* clean m-ZrO2(-111), S atom (in ClOS; bonded to O and Cl, and to O of the surface) of reacted SOCl2 (split into ClOS (on O and Zr) and Cl (on Zr)), adsorbed at an areal density of 0.75/nm²: PBEsol ΔSCF on r2SCAN+rVV10 geometries (remark: its lab check passed, but had no case like this; other products may be lower; less sure, as electrons probably drifted into a level that the hole pulls down) S 2p3/2 core-level binding energy (CLBE, from the surface's pre-adsorption vacuum level, aligned to one measured peak) 172.15 eV
* gas-phase reaction V(tBu)Cl3 → VCl3 + tBu: a collision-limit estimate on CCSD(T)//PBE0-D3(BJ) (remark: not checked against measurements; the program warned about an electronic state) log10 of an upper bound on the high-pressure rate constant in s⁻¹ at 200 °C -0.6, log10 of an upper bound on the high-pressure rate constant in s⁻¹ at 300 °C 2.9, log10 of an upper bound on the high-pressure rate constant in s⁻¹ at 400 °C 5.4
* θ-TaN(0001), with a full layer of NH in the places of the next N, O atom (in ClMoO2; bonded to Mo; accepting 2 H bonds from N; one of 2 alike) of the adsorbed product of the step N-H* + MoO2Cl2 → N-MoO2Cl* + HCl, adsorbed at an areal density of 1.12/nm²: r2SCAN+rVV10 (remark: an idealized termination; the program warned about the relaxation's electronic state; the product may have lower forms) internuclear distance of the oxygen-molybdenum bond 1.71 Å, shortest HB length rHB (H to acceptor, accepted from N–H) 2.19 Å, z − z(top heavy atom of the adsorbate-free surface) 2.5 Å
* (2,4-dimethylpentadienyl)(ethylcyclopentadienyl)ruthenium adsorbed on bare RuAl(110), adsorbed as the whole molecule, 1.00 per square nanometre: vdW-DF2 (remark: the same calculation in r2SCAN+rVV10 missed its lab check; partly dissociated, with a bond stretched by over 18%) E_slab+ads − E_slab − E_ads,free -0.88 eV
* bare In0.5Ga0.5As(110), etch step (*As)2(*Br)2InBr → the surface without it + InBr3(g) (InBr3 leaving; once the site has reacted with 3 Br2), 1.46 nm² cell: RPBE//r2SCAN+rVV10 (remark: not checked against measurements; the alloy is an ordered stand-in) ΔE_rxn including desorption of the products -0.36 eV
* amorphous HfO2 with 6.7 OH per nm², band of the O-H stretch of OH bonded to two Hf (one mode per cell) at the reacting site before the step O-H* + SiMe3(NMe2) → O-SiMe3* + HNMe2, 1.2 nm² cell: r2SCAN+rVV10 (remark: one small patch, and a learned potential made the glass) bond length averaged over the stretching bonds 0.958 Å, longitudinal Cartesian force constant between the bonded atoms 51.0 eV/Å²
* c-elemental silicon, Li_i–Zn_Si pair, charge 0, spin 1/2, about C1 symmetry, nucleus: Si with 4 Si at 2.35 to 2.36 Å, 3.81 Å from the atom with the most spin: HSE06 (remark: probably depends on the cell's size; the isotropic part lacks core polarization) smallest-magnitude principal value of the ²⁹Si hyperfine tensor -3.10 MHz, intermediate-magnitude principal value of the ²⁹Si hyperfine tensor -3.26 MHz, largest-magnitude principal component of A(²⁹Si) -13.7 MHz
* amorphous InGaO_x (In/Ga = 2/1), O atom (bonded to 1 In and 2 Ga; 3.50 Å from the defect) at interstitial H (charge +1; as a hydroxyl; nearest metals Ga at 2.4 Å, In at 2.6 Å, Ga at 2.7 Å, In at 2.7 Å and Ga at 2.8 Å): HSE06 on r2SCAN geometries (remark: such values missed their lab check; a learned potential made the glass) ¹⁷O C_Q 4.01 MHz
* AlN(0001):NH2(0.75 ML)+NH3(0.25 ML) on top Al atoms, recoil ejection of Al(NH2) from the surface, Al(NH2) launched outward along the surface normal with 13.92 eV, all its atoms at one velocity, 3 Al-N surface bonds, Al 2.42 Å below the highest atom, 1.00 nm² cell at 0 K, single run, the outgoing fragment being the kicked atoms with any ligands still hanging on, minus any that broke away: r2SCAN molecular dynamics (remark: may be off, as the trajectory didn't conserve energy well) departing fragment's kinetic energy normal to the surface at 372.81 fs 0.45 eV, departing fragment's kinetic energy normal to the surface at 416.59 fs 0.32 eV
* non-crystalline In–Ga–Zn oxide with [In]:[Ga]:[Zn] = 3:1:1, O atom (bonded to 3 In and 1 Zn; 2.64 Å from the defect) at an O vacancy (charge 0; the missing O was bonded to 2 In and 2 Zn; nearest metals Zn at 1.4 Å, Zn at 1.5 Å, In at 2.4 Å, In at 2.6 Å and Zn at 3.6 Å): r²SCAN (remark: not checked against measurements; a learned potential made the glass; with the core hole its sign may differ) O 1s BE shift (initial state only) vs. mean O BE of the defect-free film 0.30 eV, initial-state contribution to the O 1s binding energy shift, referenced to the same atom with no defect present 0.22 eV
* c-indium sesquioxide, N_O–Ga_In pair, charge +2, C1 symmetry, atom: the defect's N, with 1 O, 1 Ga and 1 In as neighbours: r²SCAN on-site force constant along the stiffest axis (all other atoms fixed) 31.6 eV/Å², self-force constant along the middle principal axis with the rest of the lattice frozen 16.8 eV/Å², self-force constant along the softest principal axis with the rest of the lattice frozen 3.89 eV/Å²
* SiH2I2 adsorbed on Ni-terminated δ-Ni2Si(100) (axes b < a < c) precovered with 22.9 Ni per nm², 1.05 nm² cell: r2SCAN+rVV10//rev-vdW-DF2 (remark: the same calculation in rev-vdW-DF2 missed its lab check on clean surfaces; may include the slab's own magnetism; it may split as it lands; an adsorbate has partly split; an adsorbed state may be short-lived; it binds differently on the clean surface) ΔE_ads relative to the clean surface (positive = weaker adsorption) 1.21 eV
* C6H6* → c-[CCHCHCHCHCH]* + H* step on the Ir(100) slab: rev-vdW-DF2 dTS(C-H), breaking bond 1.55 Å, ν_imag of the transition state (magnitude, slab frozen) 844 cm-1, transition-state net Bader charge of the adsorbate -0.17 e, E_ZPE(TS) − E_ZPE(IS) -0.17 eV
* amorphous InGaO_x (In/Ga = 1/2), nearest metal to an H on metal at interstitial H (charge -1): LAK ΔSCF on r2SCAN geometries (remark: not checked against measurements; a learned potential made the glass; without the cell's charged background, about 0.2 eV higher per unit of positive charge; some sites include a lasting rearrangement of the glass; most sites probably have a lower form) lowest shift in In 3d core-electron binding energy (ΔCEBE) among 10 indium sites, measured from the indium mean in the defect-free film -0.75 eV, In 3d chemical shift with respect to the average In 3d binding energy in the defect-free film, highest of 10 sites where that atom is indium 0.31 eV, mean core-level binding-energy shift ΔEB of In 3d (3 sites bonded to 4 O and 1 H, zero at the In average of the defect-free film) -0.02 eV, mean core-level binding-energy shift ΔEB of In 3d (6 sites bonded to 5 O and 1 H, zero at the In average of the defect-free film) -0.20 eV
* rhombohedral bismuth triselenide (space group R-3m), Fe_Bi defect: r2SCAN+rVV10 number of unpaired electrons per defect of charge 0 5, number of unpaired electrons per defect of charge -1 4, local magnetic moment on the Fe atom in charge state 0, within its PAW sphere 3.73 μ_B, local magnetic moment on the Fe atom in charge state -1, within its PAW sphere 3.46 μ_B
* α-quartz-type SiO2(10-10) with a vicinal silanol density of 7.6 per nm², C atom (in C5H16NSi, which has no bond to the surface; bonded to 3 H and N; one of 2 alike) of reacted SiMe3(NMe2) (turned into C5H16NSi (with H from the slab, with no bond to the surface)), adsorbed at an areal density of 0.76/nm²: r2SCAN on r2SCAN+rVV10 geometries (remark: other products may be lower) ground-state Bader charge of C 0.23 e, Q_Bader of C (final state, incl. core-hole charge) -0.77 e, adsorbate Bader electron gain in the core-hole state (overstates charge transfer) 0.08
* clean (001) face of TiSi2 in the C54 structure, Sn atom (in Cl2Sn; bonded to 2 Cl, and to 2 Si and 2 Ti of the surface) of reacted SnCl4 (split into Cl2Sn (on Si and Ti) and 2 × Cl (on Ti)), adsorbed at an areal density of 0.64/nm²: RPBE ΔSCF on r2SCAN+rVV10 geometries (remark: not checked against measurements; the thin slab distorts; the surface is metastable, as it has a lower form; other products may be lower) shift in Sn 3d5/2 core ionisation energy (binding energy plus adsorbate-free surface work function) relative to tin attached to 4 Cl in SnCl4 gas -5.77 eV
* gas-phase proton-transfer reaction TiCl4 + CH3SH → Ti(CH3S)Cl3 + HCl: PBE0-D3(BJ)//ωB97X-D3(BJ) (remark: the same calculation in ωB97M-V missed its lab check on transition metals' reaction enthalpies) ΔrH(298 K) 40.5 kJ mol⁻¹
* cubic rhodium aluminide (RhAl) (space group Pm-3m), zinc diffusion by exchange with a vacancy, replacing rhodium, with a rhodium-site vacancy as its partner: r²SCAN (remark: not checked against measurements; an upper bound; activation energies built on it missed their lab check) migration barrier in all three dimensions 3.61 eV, peak energy of the highest impurity–vacancy exchange step, measured from the most strongly bound impurity–vacancy pair 1.29 eV
* alpha-aluminium oxide, H_i–Zn_Al pair, charge -1, spin 1/2, about C3 symmetry, nucleus: O with 4 Al at 1.82 to 2.03 Å, 4.27 Å from the atom with the most spin, mean of 3 alike: HSE06 (remark: this charge is never the stable one) principal component of A(¹⁷O) with the smallest absolute value -1.60 MHz, ¹⁷O HFC principal value Aii (second largest in magnitude) -1.64 MHz, principal component of A(¹⁷O) with the largest absolute value -2.96 MHz, A_iso^core(¹⁷O) 0.24 MHz
* Ru(acac)2(CO)2 adsorbed on Ru(10-11), acac: acetylacetonate: optB88-vdW//rev-vdW-DF2 (remark: the same calculation in rev-vdW-DF2 missed its lab check) chemisorption or physisorption energy (negative if bound) -4.29 eV, formation energy (reference phases: Ru(s), CH4(g), H2O(g), H2(g)) 9.49 eV
* gaseous SeCl(OSiMe3), name: chloro(trimethylsiloxo)selenium: ωB97M-V without VV10//ωB97X-D3(BJ) (remark: not checked against measurements) static isotropic electronic polarizability α_iso 16.0 Å³
* amorphous InZnO_x (In/Zn = 5/1), O atom (bonded to 2 In and 1 Zn; 2.54 Å from the defect) at an O vacancy holding one H (charge +1; as H on metal; the missing O was bonded to 4 In; nearest metals In at 2.0 Å, In at 2.4 Å, In at 2.4 Å, In at 2.9 Å and In at 3.4 Å): HSE06 on r2SCAN geometries (remark: such values missed their lab check; a learned potential made the glass) ¹⁷O C_Q 6.42 MHz
* SiH3N(CH3)2* → N(CH3)2* + SiH3* on NiSi2(111) with Si termination and a CH2CHCH2 precoverage of 5.2 per nm², in-plane cell area 1.15 nm²: harmonic transition-state theory on optB88-vdW//rev-vdW-DF2 (remark: the same calculation in rev-vdW-DF2 missed its lab check on clean surfaces' barriers; the surface itself rearranges; the layer has a lower arrangement that the search missed; the barrier may be too high, as the path starts above the reactants' lowest state; the search may have missed a lower arrangement of the layer; the path may rise further; only an estimate, as no saddle converged; may be too fast, as any rise to the separated fragments isn't counted) base-10 logarithm of the forward reaction rate constant in s⁻¹ at 200 °C -17.1, base-10 logarithm of the forward reaction rate constant in s⁻¹ at 300 °C -12.4, base-10 logarithm of the forward reaction rate constant in s⁻¹ at 400 °C -9.0